Crystal & Symmetry & System & Theory & Remark & Result \\
\hline
CdZn3Te4 & P-4m2, tetragonal & - & r2SCAN & - & volume 30.2 Å³/atom \\
WRhCoCu & F-43m, cubic & - & HSE06 & doubtful & largest spin moment on one atom 1.639 μB \\
In5AsSb4 & R3m, rhombohedral & - & PBEsol & - & density of states within about 0.2 eV of the Fermi level 0.047 states/eV per atom \\
BaFe4InO7 & F-43m, cubic & - & r2SCAN & not the ground state & formation energy -1.77 eV/atom \\
UPt & Cmcm, orthorhombic & (001) plane strained biaxially by +2.4% & PBEsol & doubtful: a label or description may not fit the structure that was computed; without LO-TO splitting & highest zone-center phonon 148 cm-1 \\
LiTiRhSn & F-43m, cubic & lattice fixed to that of LiZrRhSn & LDA & - & shear modulus (Hill average) 50.96 GPa; Young's modulus (Hill average) 130.8 GPa; elastic constant C11 145.5 GPa; elastic constant C12 78.13 GPa; elastic constant C44 67.24 GPa \\
Y5Ti3N8 & R-3m, rhombohedral & uniaxial strain ∥ [1-100]: -0.8% & LDA & - & density of states within about 0.4 eV of the Fermi level 0.276 states/eV per atom \\
Heusler InMnAu2 & - & - & HSE06 & - & magnetic moment 1.09 μB/atom \\
Ta2NbSiC4 & P3m1, trigonal & - & r2SCAN & - & density 8.392 g/cm³; mean distance to the nearest neighbour 2.009 Å; lattice constant a 3.304 Å; lattice constant c 11.11 Å; mean distance from the Nb site to its 4 nearest neighbours 2.084 Å \\
NaCdF3 & R3c, rhombohedral & uniaxial strain ∥ [11-20]: +2% & PBEsol & - & onset of strong absorption (10 per μm) 4.810 eV; reflectance at 589 nm 4.421 %; refractive index at 589 nm 1.532; extinction coefficient at 589 nm 0.000; refractive index at 193 nm 1.605; extinction coefficient at 193 nm 0.488 \\
Pb5HgSeTe5 & P3m1, trigonal & - & GFN1-xTB (tight binding) & without LO-TO splitting & highest zone-center phonon 180 cm-1 \\
AlInS2 & R3m & - & PBEsol & - & lowest optical phonon at the zone centre (negative if imaginary) 38.23 cm⁻¹ \\